When YRhCuSi2 (No. 119) is calculated with r²SCAN, the electronic DOS in a window of about ±0.2 eV centered on the Fermi energy is 0.545 states/eV per atom, the ħω_p (directional average) is 4.973 eV, the intraband plasma energy for polarisation parallel to the basal plane is 4.285 eV, the ħω_p,c is 6.121 eV, the orientationally averaged ρλ figure of merit is 11.13 10⁻¹⁶ Ω m² and the ρ0λ within the basal plane is 14.37 10⁻¹⁶ Ω m².

We ran GGA-PBEsol on CGe2Si5 (P3m1) (+1.5% shear strain between [11-20] and [1-100]) and found that its electronic DOS in a window of about ±0.2 eV centered on the Fermi energy is 0.093 states/eV per atom, its strain energy Es is 0.658 meV per atom and its shear stress σs is 0.804 GPa.

We ran WC on Ta3Si (I4/mmm) and found that its electronic DOS in a window of about ±0.2 eV centered on the Fermi energy is 1.000 states/eV per atom.

We ran HSE03 on Cu3Zn2Al (No. 65) (with the lattice vectors of Au3Zn2Al) and found that its electronic DOS in a window of about ±0.2 eV centered on the Fermi energy is 0.189 states/eV per atom.

When TaTiGe (No. 139) is calculated with HSE12s, the electronic DOS in a window of about ±0.2 eV centered on the Fermi energy is 0.409 states/eV per atom.

When CrZrWN3 (No. 156) is calculated with r2SCAN+rVV10, the electronic DOS in a window of about ±0.2 eV centered on the Fermi energy is 0.428 states/eV per atom.

When TiAsH (No. 216) is calculated with WC, the electronic DOS in a window of about ±0.2 eV centered on the Fermi energy is 0.744 states/eV per atom and the ⟨vF⟩ is 2.269 10⁵ m/s.

When NiAs-type IrSn is calculated with SCAN, the electronic DOS in a window of about ±0.2 eV centered on the Fermi energy is 0.403 states/eV per atom and the ⟨vF⟩ is 7.698 10⁵ m/s.

We ran r2SCAN+rVV10 on WMoSn (I4/mmm) and found that its electronic DOS in a window of about ±0.2 eV centered on the Fermi energy is 0.283 states/eV per atom.

When SrAlZn2Ga (No. 44) is calculated with SOGGA11, the electronic DOS in a window of about ±0.2 eV centered on the Fermi energy is 0.355 states/eV per atom.

When IrB (iridium monoboride) (No. 187) is calculated with WC, the electronic DOS in a window of about ±0.2 eV centered on the Fermi energy is 0.402 states/eV per atom and the ⟨vF⟩ is 4.444 10⁵ m/s.

When TbCu2Al3 (No. 191) is calculated with GGA-PBEsol, the electronic DOS in a window of about ±0.2 eV centered on the Fermi energy is 1.528 states/eV per atom, the near-EF spin polarization is -83.62 % and the max. atomic spin moment ms is 5.854 μB.

When HfGaAl (No. 187) is calculated with LDA, the electronic DOS in a window of about ±0.2 eV centered on the Fermi energy is 0.421 states/eV per atom and the ⟨vF⟩ is 6.167 10⁵ m/s.

We ran rMS-RPBEl on TaCu5 (P4/mmm) and found that its electronic DOS in a window of about ±0.2 eV centered on the Fermi energy is 0.488 states/eV per atom.

We ran HISS on Co3Si (No. 194) (+2% isotropic strain within the (10-10) plane) and found that its electronic DOS in a window of about ±0.2 eV centered on the Fermi energy is 0.448 states/eV per atom, its strain energy Es is 13.80 meV per atom and its mean in-plane stress σ∥ (positive = tensile) is 10.89 GPa.

When ordered Zr0.25Hf0.75C (No. 47) (with the lattice vectors of ZrNb3C4) is calculated with HSE, the electronic DOS in a window of about ±0.2 eV centered on the Fermi energy is 0.085 states/eV per atom.

We ran BLYP on LiRhF6 (No. 148) and found that its electronic DOS in a window of about ±0.2 eV centered on the Fermi energy is 0.742 states/eV per atom, its near-EF spin polarization is -99.95 % and its max. atomic spin moment ms is 1.149 μB.

When PtPdNi2Si2 (No. 99) (uniaxially strained by +1.6% along [001]) is calculated with r²SCAN, the electronic DOS in a window of about ±0.2 eV centered on the Fermi energy is 0.163 states/eV per atom, the ħω_p (directional average) is 3.632 eV, the intraband plasma energy for polarisation parallel to the basal plane is 3.815 eV, the ħω_p,c is 3.235 eV, the orientationally averaged ρλ figure of merit is 27.04 10⁻¹⁶ Ω m² and the ρ0λ within the basal plane is 24.56 10⁻¹⁶ Ω m².

When Ba3ZnO (Pm-3m) is calculated with rMS-RPBEl, the electronic DOS in a window of about ±0.2 eV centered on the Fermi energy is 0.961 states/eV per atom.

We ran TPSS on NiAu2CuSn2 (No. 71) (under an applied pressure of 4 GPa) and found that its electronic DOS in a window of about ±0.2 eV centered on the Fermi energy is 0.408 states/eV per atom.

When Mo6AlGe (No. 200) is calculated with r2SCAN+rVV10, the electronic DOS in a window of about ±0.2 eV centered on the Fermi energy is 0.456 states/eV per atom.

When TiAgAu (No. 107) is calculated with HSE, the electronic DOS in a window of about ±0.2 eV centered on the Fermi energy is 0.332 states/eV per atom, the near-EF spin polarization is 29.31 %, the elastic stiffness coefficient c11 is 127.0 GPa, the elastic stiffness coefficient c12 is 128.1 GPa, the elastic stiffness coefficient c13 is 79.65 GPa and the elastic stiffness coefficient c33 is 197.6 GPa.

When Ru2Ge (No. 189) is calculated with HISS, the electronic DOS in a window of about ±0.2 eV centered on the Fermi energy is 0.251 states/eV per atom.

When B2 NiMn (Pm-3m) is calculated with rSCAN, the electronic DOS in a window of about ±0.2 eV centered on the Fermi energy is 0.494 states/eV per atom, the ⟨vF⟩ is 5.197 10⁵ m/s, the near-EF spin polarization is -40.56 % and the max. atomic spin moment ms is 3.879 μB.

When L12 MnNi3 (Pm-3m) (+0.8% biaxial strain in the (001) plane) is calculated with r²SCAN, the electronic DOS in a window of about ±0.2 eV centered on the Fermi energy is 0.487 states/eV per atom, the ⟨vF⟩ is 4.669 10⁵ m/s, the near-EF spin polarization is -26.26 %, the max. atomic spin moment ms is 3.631 μB, the strain energy Es is 1.136 meV per atom and the mean in-plane stress σ∥ (positive = tensile) is 1.948 GPa. Experiment gives unstrained MnNi3 (Pm-3m) an ordered moment of 3.15 μB (for Mn, atomically ordered alloy, approximate value).

When In3As2S (No. 164) is calculated with LDA, the electronic DOS in a window of about ±0.2 eV centered on the Fermi energy is 0.279 states/eV per atom.

We ran r²SCAN on Hf2PtSi2 (Immm) and found that its electronic DOS in a window of about ±0.2 eV centered on the Fermi energy is 0.453 states/eV per atom.

We ran GGA-PBEsol on Sc3Pd2Mg3Si (No. 189) (remark: doubtful) and found that its electronic DOS in a window of about ±0.2 eV centered on the Fermi energy is 0.654 states/eV per atom.

When ordered YTe0.5S0.5 (No. 194) is calculated with GGA-PBEsol, the electronic DOS in a window of about ±0.2 eV centered on the Fermi energy is 0.264 states/eV per atom, the Voigt–Reuss–Hill shear modulus is 47.62 GPa, the Young's modulus (Voigt–Reuss–Hill average) is 120.2 GPa, the elastic stiffness coefficient c11 is 125.7 GPa, the elastic stiffness coefficient c12 is 52.99 GPa and the elastic stiffness coefficient c13 is 65.98 GPa.

When TaTi2SiC4 (No. 156) is calculated with HSEsol, the electronic DOS in a window of about ±0.2 eV centered on the Fermi energy is 0.204 states/eV per atom, the Voigt–Reuss–Hill shear modulus is 69.90 GPa, the Young's modulus (Voigt–Reuss–Hill average) is 188.3 GPa, the elastic stiffness coefficient c11 is 331.3 GPa, the elastic stiffness coefficient c12 is 141.8 GPa and the elastic stiffness coefficient c13 is 144.5 GPa.

We ran rSCAN on Nb2MoZn (No. 123) (uniaxially strained by -2.25% along [110]) and found that its electronic DOS in a window of about ±0.2 eV centered on the Fermi energy is 0.446 states/eV per atom.

We ran HSE on CdSbAs (P3m1) and found that its electronic DOS in a window of about ±0.2 eV centered on the Fermi energy is 0.318 states/eV per atom and its ⟨vF⟩ is 9.116 10⁵ m/s.